1. hydroxylated (0001) surface of α-quartz SiO2 with 9.7 geminal Si-OH groups per nm², etch step (*O)SiF3 + MeOH(g) → *OH + SiF3(OCH3)(g) (MeOH breaking the last Si-O back bond; once the site has reacted with 1 HF), 1.44 nm² surface cell: r²SCAN+rVV10 (remark: not checked against measurements; a better way to the gas may need less) desorption energy of the gaseous product 0.45 eV